4H-carborundum, Ga-vacancy pair (Ga_{Si}–V_{C}), in its lowest form at each charge by r2SCAN (remark: not checked against measurements) -> lowest principal value of the elastic dipole (positive if it expands the crystal) (charge 0) -2.8 eV, middle principal value of the elastic dipole (positive if it expands the crystal) (charge 0) -1.6 eV, highest principal value of the elastic dipole (positive if it expands the crystal) (charge 0) 12.8 eV
α-aluminium oxide, Zn-vacancy pair (Zn_{Al}–V_{O}), in its lowest form at each charge by r2SCAN (remark: the supercell may bias an open shell's anisotropy; not checked against measurements) -> lowest principal value of the elastic dipole (positive if it expands the crystal) (charge 0) 1.7 eV, middle principal value of the elastic dipole (positive if it expands the crystal) (charge 0) 4.6 eV, highest principal value of the elastic dipole (positive if it expands the crystal) (charge 0) 8.7 eV